r2SCAN meta-GGA gives H in an interstitial position in cubic yttrium sesquioxide (charge +1, C1 symmetry, local vibrational mode: the 3rd highest of 3, a bend or wag of H across its bond to O) a Δω_harm (¹⁶O → ¹⁸O at an O site 0.99 Å from the defect H) of -1.4 cm-1.
harmonic transition-state theory on optB88-vdW//rev-vdW-DF2 predicts that decomposition of adsorbed Si(CH₃)(CHCH₂) to adsorbed SiCH₃ and adsorbed CH₂CH on the Cu(111) surface (remark: the same calculation in rev-vdW-DF2 missed its lab check on barriers; the saddle has no imaginary mode on a rigid slab) has a base-10 logarithm of the forward reaction rate constant in s⁻¹ at 200 °C of 5.5, a base-10 logarithm of the forward reaction rate constant in s⁻¹ at 300 °C of 6.7, a base-10 logarithm of the forward reaction rate constant in s⁻¹ at 400 °C of 7.6 and a log10 of the backward rate constant in site⁻¹ s⁻¹ at 300 °C and unit coverages of 12.2.
LDA on r2SCAN geometries gives the (111) intrinsic stacking fault in cubic germanium (Ge) [Fd3̄m] (with 10×10²⁰ free holes per cm³) (remark: not checked against measurements) a fault energy per unit area of 67.6 mJ/m².
RPBE ΔSCF on r2SCAN+rVV10 geometries gives a surface Ir atom (bonded to 9 Ir, and to 2 C of the adsorbate; 0.2 Å above the adsorbate-free surface's top heavy atom) beside intact adsorbed hexafluoroacetylacetone (enol) on bare Ir(111) surface (coverage 0.98 per nm²) (remark: its lab check passed, but had no case like this) an Ir 4f7/2 binding energy (referenced to the Fermi level, calibrated to one measured line) of 60.73 eV and a XPS chemical shift of Ir 4f7/2 from the substrate component of -0.08 eV.
r2SCAN+rVV10 predicts that the etch step (*O)3SiF + HF(g) + HF(g) → (*O)2SiF2 + *OH + HF(g) (HF breaking the Si-O back bond, with a second HF as the proton's relay) on a-SiO₂ (1.4 free OH nm⁻²) (at the Si that starts bonded to F at 1.58, O at 1.63, O at 1.63 and O at 1.65 Å, whose 1.65 Å bond breaks, 1.45 nm² cell) (remark: not checked against measurements; a lower adsorbed state, with the proton already passed, may exist; one patch of a glass that a learned potential made; one site of one small amorphous model; the surface is metastable, as it has a lower form) has a pre-reaction coadsorption energy of the two molecules (negative values indicate binding) of -0.98 eV.
r2SCAN+rVV10 predicts that Au on Mo's site in free-standing monolayer 2H-MoTe2 (remark: such values missed their lab check) has an acceptor ionization energy (0/−1) of 0.84 eV, a (0/−1) charge transition level below the CBM of 0.34 eV, an ε(0/-1) − E_vac of -4.24 eV, a (−1/−2) charge transition level above the VBM of 1.47 eV, a (−1/−2) charge transition level below the CBM of -0.30 eV and an ε(-1/-2) − E_vac of -3.60 eV.
r2SCAN meta-GGA gives an ordered substitutional alloy with As occupying 1/8 of the N sites in aluminium nitride (AlN) [P6₃mc] (wurtzite structure, neutral Al8N7As cell of symmetry P3m1, in tension along [0001], other stresses relaxed) (remark: not checked against measurements; earlier instabilities weren't tested) an ideal tensile strength (first maximum of the true stress) of 27.8 GPa, an engineering tensile strain at peak stress of 11.2 % and a relative change in ideal tensile strength (ITS) compared with the undoped material of -35.0 %.
r2SCAN+rVV10 predicts that a free-standing Hf₀.₅Zr₀.₅O₂ slab (parent phase: polar orthorhombic Pca21, orientation: (001), cation layers: 6) (polar axis c, Hf and Zr in alternate planes, with 1 × (F⁻ added on the positive face and O replaced by F on the negative face) per 26 Å² cell) (remark: not checked against measurements) has a mean Bader charge of the cations in cation layer 1 from the face the polarization points toward of 2.64 e, a mean Bader charge of the cations in cation layer 2 from the face the polarization points toward of 2.67 e, a mean Bader charge of the cations in cation layer 3 from the face the polarization points toward of 2.67 e, a mean Bader charge of the cations in cation layer 4 from the face the polarization points toward of 2.67 e, a mean Bader charge of the cations in cation layer 5 from the face the polarization points toward of 2.67 e and a mean Bader charge of the cations in cation layer 6 from the face the polarization points toward of 2.64 e.
LAK on r2SCAN geometries gives an In atom (bonded to 5 O; to 6 O without the defect; 2.61 Å from the defect) at interstitial H (charge +1; as a hydroxyl; nearest metals In at 2.5 Å, In at 2.6 Å, In at 2.6 Å, In at 2.9 Å and In at 3.1 Å) in amorphous InGaZnO_x (In/Ga/Zn molar ratio 10/1/1) (remark: such values missed their lab check, which had only other elements; a learned potential made the glass) a ¹¹⁵In quadrupole coupling C_Q (eQV_zz/h) of 148 MHz.
HSE06 ΔSCF on r2SCAN+rVV10 geometries predicts that an F atom (bonded to Si of the surface; accepting an H bond from F) of reacted XeF2 (split into Xe (with no bond to the surface), F (on Si) and HF (with H from the slab, with no bond to the surface)) on hydrogen-terminated silicon (111) with one hydrogen atom on each outermost silicon atom (coverage 0.87 per nm²) (remark: its lab check passed, but had no case like this; other products may be lower) has a binding energy Eb of the fluorine 1s level with respect to the vacuum level of the surface without adsorbates (calibrated to one measured line) of 690.61 eV.
LAK on r2SCAN geometries gives interstitial H (charge 0; as H on metal; nearest metals Zn at 1.7 Å, Zn at 2.0 Å, Ga at 2.6 Å, Ga at 3.3 Å and In at 3.3 Å) in amorphous InGaZnO_x (In/Ga/Zn molar ratio 1/1/2) (remark: not checked against measurements; a learned potential made the glass; the structure isn't a minimum in HSE06; this form is never the stable one in HSE06) a standard deviation of the full EPR spectrum due to In, Ga and H hyperfine splittings of 16.7 mT, a standard deviation of the complete electron paramagnetic resonance line shape from hyperfine coupling to all indium, gallium and hydrogen nuclei but the single largest contributor of 10.2 mT and a spin participation ratio (as a fraction of a cell of about 160 atoms) of 0.032.
LC-ωPBE-D3(BJ)/SMD//B3LYP-D4 gives the aqueous cleavage of the Si-Si bond of Si(OH)3-SiH3 (a cluster model of silicon) by OH⁻ (2 further explicit waters, etchant at 1 mol/L, associative path) (remark: this method missed its lab check) a ΔGRC relative to isolated reactants (T = 25 °C) of -21.1 kJ/mol, a free energy of TS1 (Si–O formation with H transfer) relative to the isolated reactants at 25 °C of 27.0 kJ/mol, a ΔG of the first intermediate (adduct) vs. separated reactants at 25 °C of 9.0 kJ/mol, a Gibbs free energy ΔG at 25 °C of the second transition state, in which the Si–Si bond breaks, referenced to infinitely separated reactants of 20.4 kJ/mol, a second-intermediate free energy referenced to the free reactants (bond broken, entering group bonded to the centre, 25 °C) of -11.3 kJ/mol and a ΔG(separated reactants → H-transfer TS3) at 25 °C of -11.4 kJ/mol.
r2SCAN meta-GGA gives a Zn atom (bonded to 4 O; 2.73 Å from the defect) at an O vacancy (charge 0; the missing O was bonded to 3 In and 1 Zn; nearest metals In at 2.0 Å, In at 2.0 Å, In at 2.7 Å, Zn at 2.7 Å and Zn at 2.9 Å) in a-InZnO (In:Zn = 1:3) (remark: not checked against measurements; a learned potential made the glass; it may ionize in a larger cell; with the core hole its sign may differ) an initial-state Zn 1s core-level binding energy shift relative to the Zn average in the defect-free film of 0.47 eV and an initial-state Zn 1s core-level binding energy shift relative to the same atom in the defect-free structure of 0.31 eV.
LAK + Boltzmann transport with a constant mean free path gives face-centered cubic elemental rhodium (r2SCAN structure) (remark: not checked against measurements) a transverse Lorentz-force magnetoresistance Δρ/ρ (mean over three axes, B × MFP = 100 T nm) of 0.93 %, a transverse Lorentz-force magnetoresistance Δρ/ρ (mean over three axes, B × MFP = 1000 T nm) of 21 %, an orbital magnetoresistance with field parallel to current (average of three axes, B times mean free path = 100 T nm) of 0.65 % and an orbital magnetoresistance with field parallel to current (average of three axes, B times mean free path = 1000 T nm) of 11 %.
r2SCAN meta-GGA gives F on O's site next to interstitial H in β-Ga2O3 [C2/m] (charge 0, at a 3-fold site of O, C1 symmetry, local vibrational mode: the highest of 3, mainly a stretch of Ga-H) (remark: rough, as the stretch pulls hard on its neighbours) a harmonic vibrational wavenumber of 1830 cm-1 and a harmonic LVM frequency ω after D-for-H substitution at the defect of 1306 cm-1.
RPBE gives a single Ir adatom on clean NiAl(110) (remark: the same calculation in r2SCAN+rVV10 missed its lab check on barriers) an adatom migration barrier for hopping in the most favourable direction of 0.609 eV.
r2SCAN meta-GGA gives a Ga atom (bonded to 4 O; 3.30 Å from the defect) at an O vacancy holding two H (charge +2; as one H on metal and a hydroxyl; the missing O was bonded to 3 Ga; nearest metals Ga at 1.6 Å, Ga at 2.0 Å, Ga at 2.3 Å, Zn at 3.1 Å and Ga at 3.2 Å) in amorphous Ga-Zn oxide (Ga:Zn = 2:1) (remark: such values missed their lab check; a learned potential made the glass) a nuclear quadrupole coupling constant C_Q of ⁷¹Ga of -17.3 MHz and an EFG asymmetry parameter η of 0.80.
rev-vdW-DF2//r2SCAN+rVV10 predicts that the ligand transfer F* + GeCl4 → Cl* + GeFCl3, which hands Cl to a top Al atom (originally bonded to 6 F) on six-coordinate site of α-AlF₃(011̄2) (1.92 nm² cell) (remark: r2SCAN+rVV10 missed its lab check on barriers; a lower path may exist; the barrier may be largely the molecule's release from another site; the saddle may be that of another motion) has an Ea from the adsorbed state of 0.87 eV, an ETS − E_separated reactants of 0.32 eV, a reverse barrier from the adsorbed products of 0.98 eV and an Ea,overall (largest rise from any state to a later one, incl. desorption) of 1.12 eV.
r2SCAN with a full core hole predicts that an O atom (of a hydroxyl; neighbours Ga at 2.02 Å (which has 5 O), Zn at 2.07 Å (5 O), In at 2.23 Å (5 O); H at 0.974 Å; 0.97 Å from the defect) at interstitial H (charge +1; as a hydroxyl; nearest metals Zn at 2.6 Å, Ga at 2.7 Å, In at 2.7 Å, Zn at 2.7 Å and Zn at 2.8 Å) in melt-quenched amorphous InGaZnO₄ (quench rate 270 K/ps) (1 eV broadening, energy scale calibrated to ZnO's measured peak) (remark: such values missed their lab check; a learned potential made the glass) has a photon energy at which the O K-edge absorption cross section first reaches 0.25 Mb of 533.86 eV, an O K-edge XAS intensity-weighted average energy (IWAE, 528–548 eV) of 539.65 eV, an oxygen K-edge absorption peak energy (1st of 3 peaks) of 537.6 eV, an E_peak (O K-edge XAS, 2nd of 3 peaks) of 539.8 eV and an O K-edge XAS peak energy E_peak (3rd of 3) of 546.9 eV.
HSE06 on r2SCAN+rVV10 geometries predicts that a free-standing ZrO₂ slab (parent phase: polar orthorhombic Pca21, orientation: (010), cation layers: 6) (polar axis c, at -1.5% biaxial strain, bare) (remark: this method missed its lab check; the k-mesh can miss a band edge) has an ionization energy from the bulk VBM averaged over both surfaces of 8.29 eV.
rev-vdW-DF2//r2SCAN+rVV10 gives the reaction [C6H6N]* + MoCl5 → Cl* + [C6H6N]MoCl4 at a full inhibitor layer of aniline (bound by aniline + OH* → C6H6N* + H2O; 4.2 per nm²), less one molecule per cell, on Cu2O(100) with 5.6 bridging OH per nm² (a model of copper's native oxide) (1.43 nm² cell) (remark: not checked against measurements; a structure isn't fully relaxed; from a constrained structure, not a true saddle; the adsorbed precursor is ionized, so this holds only at about one per cell) an activation barrier relative to the adsorbed state of 1.62 eV.
r2SCAN meta-GGA gives the fcc Cu(111) / ~15 Å melt-quenched TiN / fcc Cu(111) junction (the lowest in energy of 3 small samples, listed from the bottom up, close-packed rows parallel, the two leads twinned) (remark: a learned potential made the glass; the film is partly ordered) a mean net Bader charge on interlayer Ti of 1.75 e and a mean net Bader charge on interlayer N of -1.69 e.
a collision-limit estimate on ωB97M-V//PBE0-D3(BJ) gives the gas-phase reaction PtCl2(PMe3)2 → PtCl2(PMe3) + PMe3 (remark: not checked against measurements) an upper bound on log10(k∞/s⁻¹) at 200 °C of -3.8, an upper bound on log10(k∞/s⁻¹) at 300 °C of 0.3 and an upper bound on log10(k∞/s⁻¹) at 400 °C of 3.1.
a collision-limit estimate on CCSD(T)//PBE0-D3(BJ) gives the gas-phase reaction [WH5]2 → 2 WH5 (remark: not checked against measurements) an upper bound on log10(k∞/s⁻¹) at 200 °C of -25.3, an upper bound on log10(k∞/s⁻¹) at 300 °C of -17.5 and an upper bound on log10(k∞/s⁻¹) at 400 °C of -12.1.